Simulation summary

[r2SCAN+rVV10] CaAu2F12 in C2: geometric thickness of one layer (without vdW radii) = 7.12 Å, center-to-center distance between adjacent layers in the bulk = 9.43 Å, shortest interatomic distance between layers = 2.81 Å
[r2SCAN with HSE06 band edges] La3Mo4O16F in P-1, Mo_{La} center, site multiplicity 2, Wyckoff letter i, coordinates 0.28, 0.66, 0.11: number of unpaired spins in charge state +3 = 0.00, number of unpaired spins in charge state +2 = 1, number of unpaired spins in charge state +1 = 2, number of unpaired spins in charge state 0 = 3, number of unpaired spins in charge state -1 = 2, number of unpaired spins in charge state -3 = 2
[r2SCAN] Ti3O3N2 in Cmcm, neutral V_{O} center, 8f (0, 0.04, 0.12), under oxygen-rich growth conditions: ΔEf = 5.00 eV
[HSE06] monoclinic ZrO2 in P2_1/c, interstitial platinum diffusion, q = 0 (remark: The lowest form's or the saddle's largest moves, in the smaller cell and then in HSE06, add up to over 0.8 Å, so HSE06's value is less sure): ΔEm for migration in the (1 0 0) plane = 2.31 eV
[r2SCAN] zinc-blende GaN in F-43m, neutral Ga vacancy, Ga-rich: ΔEf = 7.40 eV
[r2SCAN with HSE06 band edges] topaz-type Al2GeO4F2, Al_{Ge} center (remark: further charges may be stable): zero-phonon line for electron capture in charge state 0 = 4.17 eV, relaxation energy for electron capture in charge state 0 = 1.59 eV, average phonon energy for electron capture in charge state 0 = 71 meV, lower limit on the Huang–Rhys factor for electron capture by a center of charge 0 = 22.3, classical energy barrier to non-radiative electron capture by the defect in charge state 0 = 1.06 eV, peak emission energy Eem for electron capture at charge 0 (if radiative) = 2.59 eV
[r2SCAN+U] Ag2NiGaF7 (011) in Imma, F termination above 2 F, Ni2Ga (out of AgNi2Ga) and 2 F, from the bulk band edges: ionisation energy = 6.66 eV
[r2SCAN] LiNb0.5Ta0.5O3 in R3c, chemically disordered alloy: formation energy from the elements = -2.87 eV atom⁻¹